DFT results

gaseous NbCl5(PMe3)⁻, doublet, anion of: pentachloro(trimethylphosphine)niobium; ωB97X-D3(BJ); Hirshfeld charge on the Nb atom: 0.51 e; least positive Hirshfeld charge on one Cl atom: -0.35 e; most positive Hirshfeld charge on one Cl atom: -0.27 e; Hirshfeld charge on the trimethylphosphine ligand: 0.07 e; Hirshfeld spin population on the Nb atom: 0.78; lowest Hirshfeld spin population on one Cl atom: 0.00
reaction Mo(cyclo[CCHCHCHCH])(Cp)* → Mo(Cp)* + cyclo[CCHCHCHCH]* on Si-terminated hexagonal MoSi2(10-11); RPBE//rev-vdW-DF2 (remark: the saddle has no imaginary mode on a rigid slab); activation barrier from the adsorbed reactant: 0.27 eV
hexagonal La2O3 in P-3m1, Ni on La's site, charge -2, spin 1/2, about C1 symmetry, nucleus: La with 7 O at 2.37 to 2.72 Å and 1 Ni at 3.02 Å, 3.02 Å from the atom with the most spin; PBEsol on HSE06 geometries (remark: hardly checked against measurements for such a metal; the isotropic part lacks core polarization); isotropic ¹³⁹La hyperfine coupling a: -4.76 MHz; axial ¹³⁹La hyperfine coupling b (A∥ = a + 2b): -0.53 MHz
aqueous-phase scission of the silicon–germanium bond in Si(GeH3)(OH)2-GeH3 (a molecular model for SiGe) by HF, 2 further explicit waters, etchant at 1 mol/L, associative path; r2SCAN-D4/SMD//B3LYP-D4 (remark: this method missed its lab check; ωB97M-V's barriers for Ge and SiGe are far above those from measured etch rates); Gibbs energy barrier at 25 °C (largest rise from the reactants or any minimum reached first): 56.7 kJ/mol; log10 of the Eyring rate per bond in s⁻¹ (25 °C, 1 mol/L of etchant): 2.9